Calculated properties

CsH$_4$F$_5$ (I4$_1$/a, tetragonal)
functional: r²SCAN
quadrupole coupling size (H): 0.201 MHz
highest NQR line (H): 0.151 MHz

MnV$_2$S$_4$ (C2/m, monoclinic)
functional: r²SCAN
nearest neighbours (V–S): 2.34 Å
nearest neighbours (Mn–S): 2.52 Å

NdRu4Sb12 (Im-3), 121Sb Mössbauer spectrum
functional: r²SCAN
isomer shift against InSb (Sb): -0.29 mm/s
quadrupole coupling (Sb): 8.38 mm/s
field gradient Vzz (Sb): -19.1 ×10²¹ V/m²
field gradient's asymmetry (Sb): 0.42

FeSb$_2$O$_6$ (P4$_2$/mnm, tetragonal)
functional: HSE
electron mass in the lightest direction: 0.27 m_e
electron mass in the heaviest direction: 0.31 m_e
electron density of states mass: 0.29 m_e
effective density of conduction states at 300 K: 3.9e+18 per cm³
hole mass: 8.5 m_e
hole mass in the lightest direction: 4.2 m_e

Ni$_3$IrSi$_2$ (Pmc2$_1$, orthorhombic)
functional: r²SCAN
states at the Fermi level: 0.27 per eV per atom

BaSr$_2$Ag$_2$ (P4/mbm, tetragonal)
functional: r²SCAN
electrons per atom (filled shells, Ba 5p): 6.0
band centre from the Fermi level (filled shells, Ba 5p): -14.39 eV
electrons per atom (filled shells, Ag 4d): 9.9
band centre from the Fermi level (filled shells, Ag 4d): -4.94 eV

GdTbAg$_2$S$_4$ (Cmm2, orthorhombic)
functional: r²SCAN
remark: 4f levels left out
energy above hull: 0.0 meV/atom
density: 6.16 g/cm³
net moment without the 4f moments of Tb: 0.00 μB per formula unit

BaCdIO$_6$ (P312, trigonal)
functional: r²SCAN
site moments (Cd): 0.08 μB
site moments (O): 0.15 μB

MnZrO$_3$ (R$\bar{3}$, rhombohedral)
functional: r2SCAN+U
shear modulus: 56.1 GPa
Young's modulus: 150 GPa
Poisson ratio: 0.34
density: 5.23 g/cm³
hydrostatic bulk modulus: 151 GPa
universal anisotropy index: 0.59

La$_3$Si (Cmcm, orthorhombic)
functional: r²SCAN
formation energy: -0.46 eV/atom

NiPtSi2 (P21/m)
functional: r²SCAN
colour CIELAB (L*): 73
colour CIELAB (a*): 0.00
colour CIELAB (b*): -1
colour CIELAB (C*): 1

La$_2$RuCu$_3$Ga$_4$ (P$\bar{4}$m2, tetragonal)
functional: r²SCAN
mean Bader basin volume (La): 21.7 Å³
mean Bader basin volume (Ru): 20.9 Å³
mean Bader basin volume (Cu): 16.6 Å³
mean Bader basin volume (Ga): 17.4 Å³

ZnNiSi$_2$O$_6$ (C2/c, monoclinic)
functional: r2SCAN+U
nearest neighbours (Si–O): 1.61 Å
nearest neighbours (Zn–O): 1.93 Å
nearest neighbours (Ni–O): 2.03 Å

Fr$_2$KMo$_3$F$_{12}$ (R$\bar{3}$m, rhombohedral)
functional: r2SCAN+U shifted to the HSE06 gap
refractive index at 589 nm (across c): 1.57
refractive index at 589 nm (along c): 1.61

Rb$_2$TlBr$_5$ (I4mm, tetragonal)
functional: r2SCAN+rVV10
mean Bader charge (Rb): 0.88 e
mean Bader charge (Tl): 1.08 e
mean Bader charge (Br): -0.57 e

Zr$_5$Ni (Cm, monoclinic)
functional: r²SCAN
mean Bader basin volume (Zr): 21.2 Å³
mean Bader basin volume (Ni): 20.5 Å³